compound, space group, method, remark, ionization potential [eV]
(0001) rhombohedral NdLiS2 surface, "R-3m, #166", DFT-r2SCAN, 4f levels left out, 5.17
(100) monoclinic Bi2OCl2F2 surface, "C2/m, #12", r²SCAN+rVV10, -, 7.61
(001) tetragonal CuNaSe surface, "P4/nmm, #129", DFT-PBE, -, 2.51
(001) monoclinic CdPb2O2Cl2 surface, "C2/m, #12", r²SCAN+rVV10, -, 6.05
(111) cubic barium fluoride surface, "Fm-3m, #225", DFT-r2SCAN, -, 7.62
(001) orthorhombic YTeCl surface, "Pmmn, #59", r²SCAN+rVV10, -, 5.56